formula & space group & functional & result \\
\hline
Ca2Hf3O8 (calcium hafnium oxide) & C2/m, monoclinic & r²SCAN0 & high-frequency dielectric constant 3.30; minimum optical phonon frequency at q = 0 93 cm-1; highest zone-centre phonon wavenumber with the longitudinal-optical (LO) correction 696 cm-1 \\
BaYInO4 & Pca21 & HSE06 & high-frequency dielectric constant 3.85; minimum optical phonon frequency at q = 0 60 cm-1; highest zone-centre phonon wavenumber with the longitudinal-optical (LO) correction 653 cm-1 \\
melilite-type Ca2CoSi2O7 & - & HSE06, on the structure from r²SCAN+U & high-frequency dielectric constant 2.83 \\
double perovskite Ba2CaTeO6 & - & HSE06 & high-frequency dielectric constant 3.53; minimum optical phonon frequency at q = 0 -34 cm-1; highest zone-centre phonon wavenumber with the longitudinal-optical (LO) correction 764 cm-1 \\